1. Ca₃Pt₃Ge [C2/m]: r2SCAN ratio of absorption cross-section to particle volume for a small sphere suspended in water at wavelengths of 400 to 700 nm 21 μm²/μm³, ratio of absorption cross-section to particle volume for a small sphere suspended in water at wavelengths of 700 to 1350 nm 6.7 μm²/μm³
2. VNi₂PdPt [P2₁/m]: r2SCAN ratio of absorption cross-section to particle volume for a small sphere suspended in water at wavelengths of 400 to 700 nm 9.3 μm²/μm³, ratio of absorption cross-section to particle volume for a small sphere suspended in water at wavelengths of 700 to 1350 nm 2.8 μm²/μm³
3. ErNiSi₂ [Cmcm]: r2SCAN ratio of absorption cross-section to particle volume for a small sphere suspended in water at wavelengths of 400 to 700 nm 15 μm²/μm³, ratio of absorption cross-section to particle volume for a small sphere suspended in water at wavelengths of 700 to 1350 nm 7.7 μm²/μm³
4. AuSn₅P₄ [I4/mmm]: r2SCAN ratio of absorption cross-section to particle volume for a small sphere suspended in water at wavelengths of 400 to 700 nm 9.0 μm²/μm³, ratio of absorption cross-section to particle volume for a small sphere suspended in water at wavelengths of 700 to 1350 nm 3.0 μm²/μm³
5. Sr₂Pd₄GeAs₃ [P4̄m2]: r2SCAN ratio of absorption cross-section to particle volume for a small sphere suspended in water at wavelengths of 400 to 700 nm 34 μm²/μm³, ratio of absorption cross-section to particle volume for a small sphere suspended in water at wavelengths of 700 to 1350 nm 5.9 μm²/μm³
6. La₂Cu₃AuGa₄ [P4̄m2]: r2SCAN ratio of absorption cross-section to particle volume for a small sphere suspended in water at wavelengths of 400 to 700 nm 24 μm²/μm³, ratio of absorption cross-section to particle volume for a small sphere suspended in water at wavelengths of 700 to 1350 nm 5.5 μm²/μm³
7. TiAgSn [P6₃/mmc]: r2SCAN ratio of absorption cross-section to particle volume for a small sphere suspended in water at wavelengths of 400 to 700 nm 12 μm²/μm³, ratio of absorption cross-section to particle volume for a small sphere suspended in water at wavelengths of 700 to 1350 nm 4.9 μm²/μm³
8. Ca8Zn2Al [Immm]: r2SCAN ratio of absorption cross-section to particle volume for a small sphere suspended in water at wavelengths of 400 to 700 nm 40 μm²/μm³, ratio of absorption cross-section to particle volume for a small sphere suspended in water at wavelengths of 700 to 1350 nm 6.2 μm²/μm³
9. VRh₆Zn [P4/mmm]: r2SCAN ratio of absorption cross-section to particle volume for a small sphere suspended in water at wavelengths of 400 to 700 nm 7.0 μm²/μm³, ratio of absorption cross-section to particle volume for a small sphere suspended in water at wavelengths of 700 to 1350 nm 2.2 μm²/μm³
10. Co₃RuSb₈ [P2/m]: r2SCAN ratio of absorption cross-section to particle volume for a small sphere suspended in water at wavelengths of 400 to 700 nm 5.8 μm²/μm³, ratio of absorption cross-section to particle volume for a small sphere suspended in water at wavelengths of 700 to 1350 nm 2.1 μm²/μm³
11. Mn2NiAl [F-43m]: r2SCAN ratio of absorption cross-section to particle volume for a small sphere suspended in water at wavelengths of 400 to 700 nm 12 μm²/μm³, ratio of absorption cross-section to particle volume for a small sphere suspended in water at wavelengths of 700 to 1350 nm 6.6 μm²/μm³
12. η-Ti₃Cu₃O: r2SCAN ratio of absorption cross-section to particle volume for a small sphere suspended in water at wavelengths of 400 to 700 nm 16 μm²/μm³, ratio of absorption cross-section to particle volume for a small sphere suspended in water at wavelengths of 700 to 1350 nm 5.5 μm²/μm³
13. Sc₂GaAlC [P4/mmm]: r2SCAN ratio of absorption cross-section to particle volume for a small sphere suspended in water at wavelengths of 400 to 700 nm 14 μm²/μm³, ratio of absorption cross-section to particle volume for a small sphere suspended in water at wavelengths of 700 to 1350 nm 4.7 μm²/μm³
14. La₂NiSn [Pnma]: r2SCAN ratio of absorption cross-section to particle volume for a small sphere suspended in water at wavelengths of 400 to 700 nm 17 μm²/μm³, ratio of absorption cross-section to particle volume for a small sphere suspended in water at wavelengths of 700 to 1350 nm 5.2 μm²/μm³
15. Sr2Ru2GeN [Immm]: r2SCAN ratio of absorption cross-section to particle volume for a small sphere suspended in water at wavelengths of 400 to 700 nm 19 μm²/μm³, ratio of absorption cross-section to particle volume for a small sphere suspended in water at wavelengths of 700 to 1350 nm 6.9 μm²/μm³
16. MgCuAg2 [Fm-3m]: r2SCAN ratio of absorption cross-section to particle volume for a small sphere suspended in water at wavelengths of 400 to 700 nm 36 μm²/μm³, ratio of absorption cross-section to particle volume for a small sphere suspended in water at wavelengths of 700 to 1350 nm 0.45 μm²/μm³
17. YVMnSi₂ [I4̄m2]: r2SCAN ratio of absorption cross-section to particle volume for a small sphere suspended in water at wavelengths of 400 to 700 nm 13 μm²/μm³, ratio of absorption cross-section to particle volume for a small sphere suspended in water at wavelengths of 700 to 1350 nm 4.4 μm²/μm³
18. MgSc₂NbN₄ [P2/m]: r2SCAN ratio of absorption cross-section to particle volume for a small sphere suspended in water at wavelengths of 400 to 700 nm 7.7 μm²/μm³, ratio of absorption cross-section to particle volume for a small sphere suspended in water at wavelengths of 700 to 1350 nm 22 μm²/μm³
19. YMg₅ [P6̄2m]: r2SCAN ratio of absorption cross-section to particle volume for a small sphere suspended in water at wavelengths of 400 to 700 nm 13 μm²/μm³, ratio of absorption cross-section to particle volume for a small sphere suspended in water at wavelengths of 700 to 1350 nm 3.7 μm²/μm³
20. La2CoCuZn [P21/m]: r2SCAN ratio of absorption cross-section to particle volume for a small sphere suspended in water at wavelengths of 400 to 700 nm 16 μm²/μm³, ratio of absorption cross-section to particle volume for a small sphere suspended in water at wavelengths of 700 to 1350 nm 4.5 μm²/μm³
21. Ag₃Au₄Ga [Immm]: r2SCAN ratio of absorption cross-section to particle volume for a small sphere suspended in water at wavelengths of 400 to 700 nm 29 μm²/μm³, ratio of absorption cross-section to particle volume for a small sphere suspended in water at wavelengths of 700 to 1350 nm 1.9 μm²/μm³
22. LaPdAuSn [P3̄m1]: r2SCAN ratio of absorption cross-section to particle volume for a small sphere suspended in water at wavelengths of 400 to 700 nm 18 μm²/μm³, ratio of absorption cross-section to particle volume for a small sphere suspended in water at wavelengths of 700 to 1350 nm 10 μm²/μm³
23. BaIrAl6 [P4/mmm]: r2SCAN ratio of absorption cross-section to particle volume for a small sphere suspended in water at wavelengths of 400 to 700 nm 18 μm²/μm³, ratio of absorption cross-section to particle volume for a small sphere suspended in water at wavelengths of 700 to 1350 nm 6.1 μm²/μm³
24. LaAu₃Al₄ [P4/mmm]: r2SCAN ratio of absorption cross-section to particle volume for a small sphere suspended in water at wavelengths of 400 to 700 nm 21 μm²/μm³, ratio of absorption cross-section to particle volume for a small sphere suspended in water at wavelengths of 700 to 1350 nm 4.8 μm²/μm³
25. CaNi₂Zn₉ [P6/mmm]: r2SCAN ratio of absorption cross-section to particle volume for a small sphere suspended in water at wavelengths of 400 to 700 nm 13 μm²/μm³, ratio of absorption cross-section to particle volume for a small sphere suspended in water at wavelengths of 700 to 1350 nm 4.4 μm²/μm³
26. MgHfIrZn [F4̄3m]: r2SCAN ratio of absorption cross-section to particle volume for a small sphere suspended in water at wavelengths of 400 to 700 nm 13 μm²/μm³, ratio of absorption cross-section to particle volume for a small sphere suspended in water at wavelengths of 700 to 1350 nm 6.9 μm²/μm³
27. W₃PdB₃ [Cmcm]: r2SCAN ratio of absorption cross-section to particle volume for a small sphere suspended in water at wavelengths of 400 to 700 nm 11 μm²/μm³, ratio of absorption cross-section to particle volume for a small sphere suspended in water at wavelengths of 700 to 1350 nm 4.0 μm²/μm³
28. Rh₂CuAl [Fm3̄m]: r2SCAN ratio of absorption cross-section to particle volume for a small sphere suspended in water at wavelengths of 400 to 700 nm 17 μm²/μm³, ratio of absorption cross-section to particle volume for a small sphere suspended in water at wavelengths of 700 to 1350 nm 6.2 μm²/μm³
29. Mg₆ZnIn₅ [P2/m]: r2SCAN ratio of absorption cross-section to particle volume for a small sphere suspended in water at wavelengths of 400 to 700 nm 5.5 μm²/μm³, ratio of absorption cross-section to particle volume for a small sphere suspended in water at wavelengths of 700 to 1350 nm 3.0 μm²/μm³
30. NiAuSn₆ [R3̄]: r2SCAN ratio of absorption cross-section to particle volume for a small sphere suspended in water at wavelengths of 400 to 700 nm 7.7 μm²/μm³, ratio of absorption cross-section to particle volume for a small sphere suspended in water at wavelengths of 700 to 1350 nm 1.7 μm²/μm³
31. BaBi2Sb [P4/mmm]: r²SCAN+rVV10 ratio of absorption cross-section to particle volume for a small sphere suspended in water at wavelengths of 400 to 700 nm 19 μm²/μm³, ratio of absorption cross-section to particle volume for a small sphere suspended in water at wavelengths of 700 to 1350 nm 2.6 μm²/μm³
32. FeCo₂Ni [I4̄m2]: r2SCAN ratio of absorption cross-section to particle volume for a small sphere suspended in water at wavelengths of 400 to 700 nm 13 μm²/μm³, ratio of absorption cross-section to particle volume for a small sphere suspended in water at wavelengths of 700 to 1350 nm 4.7 μm²/μm³